r²SCAN+U+rVV10 predicts that MnIn2I4 (space group P21/m) has a formation energy per atom of -0.61 eV per atom.
r²SCAN+rVV10 gives BaCeAgS3 (space group Cmcm) a formation energy per atom of -1.91 eV per atom.
r²SCAN+rVV10 gives TlBSe4 (space group C2/c) a formation energy per atom of -0.23 eV per atom.
DFT-r2SCAN predicts that Ba2RhAg2 (space group C2/m) has a formation energy per atom of -0.19 eV per atom.
DFT-r2SCAN predicts that P2I2O9 (space group Cc) has a formation energy per atom of -1.27 eV per atom.
r²SCAN+U gives Mg2TiO2(BO3) (space group Pbam) a formation energy per atom of -3.05 eV per atom.
r²SCAN+rVV10 gives K4AgPu3Se8 (space group R-3m) a formation energy per atom of -1.50 eV per atom.
DFT-r2SCAN predicts that Pd6Pt5Cu (space group Cmmm) has a formation energy per atom of -0.04 eV per atom.
DFT-r2SCAN gives Y4Pd12Si (space group Im-3m) a formation energy per atom of -0.94 eV per atom.
r²SCAN+U gives BaLa2VO5 (space group Immm) a formation energy per atom of -3.22 eV per atom.
r²SCAN+rVV10 predicts that MnFeSe2 (space group P-4m2) has a formation energy per atom of -0.57 eV per atom.
r²SCAN+rVV10 gives CsCaTbCl6 (space group P312) a formation energy per atom of -2.67 eV per atom.
r²SCAN+rVV10 predicts that C32H16GeI4N8 (space group P-1) has a formation energy per atom of 0.04 eV per atom.
r²SCAN+U predicts that Ba2Cu3O4Br2 (space group I4/mmm) has a formation energy per atom of -1.71 eV per atom.
r²SCAN+rVV10 predicts that VOF3 (space group P212121) has a formation energy per atom of -2.89 eV per atom.
DFT-r2SCAN predicts that Ca2AgAu3Ge4 (space group P-4m2) has a formation energy per atom of -0.41 eV per atom.
r²SCAN+rVV10 gives Tl3LaCe2Se6 (space group C2/m) a formation energy per atom of -1.60 eV per atom.
r²SCAN+rVV10 gives NaLiPo (space group Pnma) a formation energy per atom of -0.99 eV per atom.
DFT-r2SCAN gives MgNiPtZn (space group I-4m2) a formation energy per atom of -0.50 eV per atom.
r²SCAN+U gives LiUIBr4 (space group C2/m) a formation energy per atom of -1.52 eV per atom.
DFT-r2SCAN gives Zn5Al4 (space group I4/mmm) a formation energy per atom of 0.05 eV per atom.
r²SCAN+U predicts that UNb3O10 (space group Fddd) has a formation energy per atom of -3.12 eV per atom.
r²SCAN+U+rVV10 predicts that Au2VBr6 (space group C2/c) has a formation energy per atom of -0.45 eV per atom.
r²SCAN+rVV10 gives C3N3Cl3 (space group C2/c) a formation energy per atom of -0.05 eV per atom.
DFT-r2SCAN predicts that Li2SrNbF8 (space group I-4) has a formation energy per atom of -3.51 eV per atom.
r²SCAN+rVV10 predicts that La2I3Cl3 (space group P-6) has a formation energy per atom of -2.31 eV per atom.
r²SCAN+rVV10 gives C8H7BrN4 (space group Pca21) a formation energy per atom of 0.07 eV per atom.
DFT-r2SCAN gives Ba2AuScO6 (space group Fm-3m) a formation energy per atom of -2.31 eV per atom.
DFT-r2SCAN gives Ta5Pd2 (space group I4/mmm) a formation energy per atom of -0.23 eV per atom.
DFT-r2SCAN gives Fe2RhGa (space group F-43m) a formation energy per atom of -0.29 eV per atom.
DFT-r2SCAN gives Na2NpTiS4 (space group P2/m) a formation energy per atom of -1.72 eV per atom.
r²SCAN+U gives CsCoHP3O10 (space group C2) a formation energy per atom of -2.18 eV per atom.